1. monoclinic Ga5P3Se3 (Pm), I_{Se} center (3-fold site), 1 in 9: DFT (r2SCAN) lattice constant a 3.892 Å, lattice constant b 11.65 Å, lattice constant c 5.561 Å, mean distance from the doped site to its 3 nearest neighbours 2.779 Å, change in volume per atom 2.385 %
2. InAsS3, V_{S}^{×} center (next to 1 As and 2 In) in a sheet, 20-atom cell: HSEsol (remark: doubtful) electron affinity 4.49 eV
3. Rb2GeClI2Br (Immm): DFT (PBEsol) hole mass (harmonic mean over directions) 0.173 m_e, shear modulus (Hill average) 7.25 GPa, Young's modulus (Hill average) 19.09 GPa, highest zone-centre vibration of the computed cell 119.4 cm⁻¹, Poisson's ratio (Hill average) 0.317, longitudinal speed of sound in a polycrystal 2.607 km/s
4. RhPt2B (Pmmn), (100) surface, 8.3 Å film: DFT (r2SCAN) (remark: doubtful: the cells may differ in a second way, such as a distortion that only some of them made, so their differences needn't come from the stated change) surface energy 2.00 J/m²
5. SnSi3 (P1): hybrid DFT (HSE06) density 4.019 g/cm³, mean distance to the nearest neighbour 2.413 Å, lattice constant a 5.897 Å, lattice constant b 5.938 Å, lattice constant c 7.185 Å, mean distance from Si to its 4 nearest neighbours 2.460 Å
6. YCuIn (P31m), Zn substituting for Cu (next to 3 In and 6 Y), 1 in 9: hybrid DFT (HSE06) density of states within about 0.4 eV of the Fermi level 0.414 states/eV per atom
7. monoclinic HfIn2SiO7 (Cm): DFT (PBEsol) shear modulus (Hill average) 42.57 GPa, Young's modulus (Hill average) 114.5 GPa, Poisson's ratio (Hill average) 0.345, longitudinal speed of sound in a polycrystal 5.420 km/s, transverse speed of sound in a polycrystal 2.638 km/s
8. rhombohedral La2GeI2 (R-3m): rVV10 mean electron mass 0.39 electron masses